a-InGaZnO₄ (low density, 5.53 g/cc), Ga atom (bonded to 4 O at 1.82 to 1.86 Å), defect-free, quenched sample 3 by HSE06 on r2SCAN geometries (remark: such values missed their lab check; a learned potential made the glass) -> nuclear quadrupole coupling constant C_Q of ⁷¹Ga 22.9 MHz